Simulation summary

compound	symmetry	theory	remark	mixing energy relative to CuCd₂As₂O₈ and CuHg₂As₂O₈ in the P1̄ structure [meV/atom]
CuCdHgAs2O8	P1	LDA	doubtful: it includes the strain energy of another functional's geometry	-5.830